- FeNiTi₄ (Cmmm, No. 65): PET-OMat-S (machine-learned potential) bulk modulus B0 139 GPa
- HfMgMnSe₄ (Imma, No. 74), Ag on the Mn site, 1/4 substitution: DFT-HSE06 (remark: doubtful: it includes the strain energy of another functional's geometry) energy of substitution 2.60 eV
- Mo₂Ti₃(0001) surface (R3̄m, No. 166), d_slab = 9.1 Å: DFT-HSE06 calculated bandgap 0.00 eV
- Y2NiZn (P4/mmm): HISS mean density of states in a window of roughly ±0.2 eV centred on EF 0.442 states/eV per atom, Fermi-surface average of vF 6.185 10⁵ m/s
- ordered Zr₀.₅Ti₀.₅Te₂ (P2/m, No. 10): DFT (LDA) mean density of states in a window of roughly ±0.4 eV centred on EF 0.477 states/eV per atom
- LiNbOsSn(110) surface (F4̄3m, No. 216), d_slab = 6.7 Å: vdW-DF3-opt1 vacuum work function 4.11 eV
- AlBaMgPt₂ (I4̄m2, No. 119), Pd on the Pt site, 1/10 substitution: DFT-r2SCAN unit-cell parameter a 4.319 Å, lattice parameter c 11.69 Å, average distance from the dopant site to its 5 nearest neighbors 2.699 Å, ΔV/V (per-atom volumes) 0.279 %
- Zn3CdS4 (Pm): SevenNet-l3i5 (machine-learned potential) volume per atom 21.6 A^3/atom
- MoTa₃W₂(110) surface (P4/mmm, No. 123), d_slab = 9.1 Å: SCAN+rVV10 calculated bandgap 0.00 eV
- La2AgBi (P4/mmm), Cd substituting for Ag, 1 in 8: DFT-r2SCAN energy of substitution -0.21 eV
- YSnSe2O (P4/nmm), neutral Se vacancy (4-fold site), 30-atom cell, from the pure elements: r2SCAN+D3(BJ) ΔEf 1.48 eV
- ζ′-Au₅Sn, Sb on the Au site (next to 9 Au and 3 Sn), 1/20 substitution: DFT-PBEsol (remark: doubtful) energy of substitution 0.56 eV